PET-OMat-S (machine-learned potential) predicts that TaCu2Zn3 [P4/mmm, tetragonal] has a B0 of 125 GPa.
SevenNet-l3i5 (machine-learned potential) gives RbAlTe2 [C2/c] (remark: without LO-TO splitting) an ω_max(Γ) of 334 1/cm.
HISS predicts that MgCoGe [P4/nmm, tetragonal] (biaxial ε∥ = +1.5%, (001) plane) has a computed electronic band gap of 0.00 eV.
GGA-PBEsol predicts that Sc3O [P6_322, hexagonal] has a near-Fermi-level density of states (DOS, window half-width ≈ 0.2 eV) of 1.417 states/eV per atom, a VRH shear modulus G of 52.33 GPa, a modulus of elasticity (Hill average) of 131.6 GPa, a single-crystal elastic constant C11 of 157.3 GPa, a single-crystal elastic constant C12 of 62.43 GPa and a single-crystal elastic constant C13 of 50.45 GPa.